r2SCAN meta-GGA predicts that RhTi₂S₄ (space group #12) has a plasma frequency of 2.94 eV, a rms Fermi velocity of 3.12 ×10⁵ m/s, a resistivity times mean free path of 19.5 ×10⁻¹⁶ Ω m², a lowest plasma frequency of 2.56 eV, a highest plasma frequency of 3.29 eV and a resistivity times mean free path along best axis of 16.7 ×10⁻¹⁶ Ω m².

r2SCAN meta-GGA gives ZrPtP (space group #187) a plasma frequency of 4.50 eV, a rms Fermi velocity of 4.75 ×10⁵ m/s, a resistivity times mean free path of 12.7 ×10⁻¹⁶ Ω m², a lowest plasma frequency of 3.97 eV, a highest plasma frequency of 5.42 eV and a resistivity times mean free path along best axis of 8.58 ×10⁻¹⁶ Ω m².

r2SCAN meta-GGA gives Zr₆Pd₇Al₁₆ (space group #225) a plasma frequency of 2.70 eV, a rms Fermi velocity of 4.20 ×10⁵ m/s and a resistivity times mean free path of 31.8 ×10⁻¹⁶ Ω m².

r2SCAN meta-GGA predicts that BaMg₂AgGe (space group #107) has a plasma frequency of 3.95 eV, a rms Fermi velocity of 6.12 ×10⁵ m/s, a resistivity times mean free path of 19.8 ×10⁻¹⁶ Ω m², a lowest plasma frequency of 3.75 eV, a highest plasma frequency of 4.32 eV and a resistivity times mean free path along best axis of 19.7 ×10⁻¹⁶ Ω m².